{"formula": "HoNi2Ge", "sg": "Pnma", "xc": "DFT-PBE", "lattice parameter along the a axis [Å]": 7.086, "unit cell dimension b [Å]": 6.501, "cell parameter along the c axis [Å]": 5.476}
{"formula": "Al5N4As", "sg": "I-4, tetragonal", "xc": "DFT-PBEsol", "arithmetic mean of the Voigt and Reuss shear moduli [GPa]": 86.31, "Hill Young's modulus E_H [GPa]": 219.4, "single-crystal elastic constant C11 [GPa]": 248.4, "single-crystal elastic constant C12 [GPa]": 96.87, "single-crystal elastic constant C13 [GPa]": 126.1}
{"formula": "TaNbC2", "sg": "P-6m2, hexagonal", "case": "-0.75% biaxial strain in the (0001) plane", "xc": "DFT-PBE", "lattice parameter along the a axis [Å]": 3.032, "cell parameter along the c axis [Å]": 11.54, "density [g/cm^3]": 10.77, "nearest-neighbor distance averaged over all atoms [Å]": 2.266, "min. Ta–1NN distance [Å]": 2.264, "largest Ta–ligand distance in the first coordination shell [Å]": 2.270}
{"formula": "CdZn2O3", "sg": "C2, monoclinic", "xc": "MACE-MPA-0 (machine-learned potential)", "mean atomic volume [Å^3/atom]": 13.8}
{"formula": "SiSeH2", "sg": "P4/mmm, tetragonal", "case": "on the lattice of SiTeH2", "xc": "DFT-PBE", "density of states within about 0.2 eV of the Fermi energy [states/eV per atom]": 0.445}
{"formula": "ScTaO4", "sg": "Cmmm, orthorhombic", "xc": "DFT-PBE", "incompressibility [GPa]": 187}
{"formula": "SnGeSi2O8", "sg": "Cmm2, orthorhombic", "case": "+1.2% uniaxial strain along [100]", "xc": "WC", "calculated lowest direct band-gap energy E_dir [eV]": 2.102}
{"formula": "Ru3Ni2", "sg": "P-3m1, trigonal", "xc": "MACE-MPA-0 (machine-learned potential)", "single-crystal elastic constant C11 [GPa]": 204.6, "single-crystal elastic constant C12 [GPa]": 297.6, "single-crystal elastic constant C13 [GPa]": 121.2, "single-crystal elastic constant C33 [GPa]": 369.4, "single-crystal elastic constant C44 [GPa]": 14.55}
{"formula": "Mg2Ni", "sg": "Fm-3m, cubic", "xc": "DFT-PBE", "density of states within about 0.2 eV of the Fermi energy [states/eV per atom]": 0.398, "mean Fermi velocity ⟨v_F⟩ [10⁵ m/s]": 7.556, "E − E(P6222) [meV/atom]": 216.6}
{"formula": "w-BN", "sg": "P63mc", "xc": "DFT (LDA)", "calculated VBM–CBM gap [eV]": 4.92, "experimental value": "BN (hexagonal, P63/mmc): band gap 5.96 eV (indirect)"}
{"formula": "Au4N3Cl3", "sg": "C2, monoclinic", "case": "+2% uniaxial strain along [010]", "xc": "DFT-PBEsol", "lattice parameter along the a axis [Å]": 11.83, "unit cell dimension b [Å]": 5.718, "cell parameter along the c axis [Å]": 6.815, "density [g/cm^3]": 8.252, "nearest-neighbor distance averaged over all atoms [Å]": 2.122, "min. Cl–1NN distance [Å]": 2.369}
{"formula": "β-PbO2", "sg": "P42/mnm, tetragonal", "case": "-2% uniaxial strain along [001]", "xc": "PW91", "frequency of the lowest Γ-point optical mode (negative values denote imaginary frequencies) [cm^-1]": -97.10}